Calculated properties

crystal  space group  theory  result
SnCdK2  Cmcm  r²SCAN  hole effective mass along [100] 0.46 m_0; hole effective mass along the c axis 0.80 m_0; hole mass along the b-axis 2.2 m_0
ZnPt2Pd8  C2/m  r²SCAN  mean atoms-in-molecules (AIM) charge on Pd -0.03 e; mean atoms-in-molecules (AIM) charge on Pt -0.18 e; mean atoms-in-molecules (AIM) charge on Zn 0.59 e
BiSnGaSr2  Pmmn  r²SCAN+rVV10  bulk modulus B 36 GPa
InZn3Sr3  Cmcm  r²SCAN  closest Zn–Zn contact distance 2.65 Å; d_NN(Zn–In) 2.85 Å; d_NN(Sr–Zn) 3.25 Å
Fe3CaSi2  P6_3/mmc  r²SCAN  ω_p 4.46 eV; root-mean-square Fermi velocity 5.13 ×10⁵ m/s; product of resistivity and mean free path 14.2 ×10⁻¹⁶ Ω m²; minimum unscreened plasma frequency 1.57 eV; maximum Drude plasma frequency 5.35 eV; resistivity × MFP along the best axis 9.99 ×10⁻¹⁶ Ω m²
ordered LaOI0.25Cl0.75  P4mm  r²SCAN+rVV10  cell volume per atom 21.0 Å3/atom
Ti4PdS8  C2/m  r²SCAN  maximum ρλ over the transport axes 94.9 ×10⁻¹⁶ Ω m²
WPaTl2O6  Fm-3m  r²SCAN  ΔH_f -2.34 eV/atom
Al2CuAgS4  I-42m  r²SCAN+SOC  valence-band spin splitting Δ_v 0.00 meV; valence-band spin-splitting strength α_v 0.05 eV Å; conduction-electron spin splitting 0.00 meV
KMgBe2F8  P-1  r²SCAN  electron density-of-states effective mass 10 m_0; conduction band effective density of states N_c at room temperature 7.9e+20 per cm³; effective mass (holes) 7.8 m_0; hole DOS effective mass 9.3 m_0; effective density of states at the valence band edge at room temperature 7.1e+20 per cm³; ΔE to next VB (same spin) 0.10 eV
SnAgMg2  P2_1/m  r²SCAN  R(450 nm) 65 %; R(550 nm) 61 %; R(633 nm) 64 %; R(650 nm) 64 %
AlMoHf6  I4/mmm  r²SCAN  ω_p 2.89 eV; root-mean-square Fermi velocity 2.95 ×10⁵ m/s; product of resistivity and mean free path 19.1 ×10⁻¹⁶ Ω m²; minimum unscreened plasma frequency 2.49 eV; maximum Drude plasma frequency 3.08 eV; resistivity × MFP along the best axis 16.9 ×10⁻¹⁶ Ω m²